Task: estimate the GGA-PBEsol result for PbGe₂C (space group R3m) (at the lattice parameters of SnGe₂C).
Answer: density of electronic states g(E) within roughly 0.2 eV on either side of the Fermi level 0.085 states/eV per atom

Task: estimate the GGA-PBE result for Ca₂AlSb (space group Amm2).
Answer: density of electronic states g(E) within roughly 0.2 eV on either side of the Fermi level 0.695 states/eV per atom and ⟨v_F⟩ 3.253 10⁵ m/s

Task: estimate the GGA-PBEsol result for Fe₃CoNi₂ (space group C2/m) (uniaxial strain ∥ [001]: +1%).
Answer: density of electronic states g(E) within roughly 0.2 eV on either side of the Fermi level 0.904 states/eV per atom, spin polarization ratio near the Fermi energy -61.76 % and highest spin magnetic moment among all atomic sites 2.676 μ_B

Task: estimate the DFT-LDA result for ZrTa₃AlC₅ (space group R3m) (-2.25% [0001] uniaxial strain, lateral dimensions fixed).
Answer: density of electronic states g(E) within roughly 0.2 eV on either side of the Fermi level 0.225 states/eV per atom and stress along the uniaxial loading direction (positive for tension) -12.55 GPa

Q: What does revTPSS give for In₅Ga₃ (space group Pmmm)?
A: The density of electronic states g(E) within roughly 0.2 eV on either side of the Fermi level is 0.422 states/eV per atom.

Q: What does GGA-PBEsol give for Ti₃SiO₄ (space group Imm2)?
A: The density of electronic states g(E) within roughly 0.2 eV on either side of the Fermi level is 0.364 states/eV per atom.

Q: What does DFT-LDA give for LaTi₃Si₄ (space group Pm) (under biaxial strain of -1.2% in the (010) plane)?
A: The density of electronic states g(E) within roughly 0.2 eV on either side of the Fermi level is 0.566 states/eV per atom, the strain energy is 3.321 meV/atom and the mean in-plane stress (negative in compression) is -2.485 GPa.

Task: estimate the GGA-PBE result for Ni₂Au₂In₃Sn₃ (space group P3m1) (under biaxial strain of +0.8% in the (101̄0) plane).
Answer: density of electronic states g(E) within roughly 0.2 eV on either side of the Fermi level 0.334 states/eV per atom

Task: estimate the GGA-PBEsol result for MoN (space group P63/mmc).
Answer: density of electronic states g(E) within roughly 0.2 eV on either side of the Fermi level 0.395 states/eV per atom

Q: What does GGA-PBEsol give for GeIn₂S₂Te₂ (space group I4̄m2) (at the lattice parameters of GeAs₂S₂Te₂)?
A: The density of electronic states g(E) within roughly 0.2 eV on either side of the Fermi level is 0.281 states/eV per atom.

Q: What does DFT-LDA give for SnMoSe₄ (space group P6̄m2) (under biaxial strain of -3% in the (0001) plane)?
A: The density of electronic states g(E) within roughly 0.2 eV on either side of the Fermi level is 0.420 states/eV per atom.

Q: What does r2SCAN meta-GGA give for L12 FePd₃ (space group Pm3̄m)?
A: The density of electronic states g(E) within roughly 0.2 eV on either side of the Fermi level is 0.617 states/eV per atom, the ⟨v_F⟩ is 3.882 10⁵ m/s, the spin polarization ratio near the Fermi energy is -48.93 % and the highest spin magnetic moment among all atomic sites is 3.506 μ_B.
When it is measured, the ordered moment is 2.86 μB (Cu3Au type, for Fe).

Q: What does r2SCAN meta-GGA give for NaCsNbSe₂ (space group P3m1)?
A: The density of electronic states g(E) within roughly 0.2 eV on either side of the Fermi level is 0.516 states/eV per atom.

Task: estimate the GGA-PBEsol result for GeTaCSn (space group Pmm2).
Answer: density of electronic states g(E) within roughly 0.2 eV on either side of the Fermi level 0.507 states/eV per atom and ⟨v_F⟩ 4.731 10⁵ m/s

Q: What does r2SCAN meta-GGA give for InAuPdBi (space group F-43m) (on the lattice of InAuPdSn)?
A: The density of electronic states g(E) within roughly 0.2 eV on either side of the Fermi level is 0.745 states/eV per atom and the ⟨v_F⟩ is 5.548 10⁵ m/s.

Task: estimate the SCAN result for HfMoN₂ (space group P3̄m1) (+2.25% [11̄00] uniaxial strain, lateral dimensions fixed).
Answer: density of electronic states g(E) within roughly 0.2 eV on either side of the Fermi level 0.337 states/eV per atom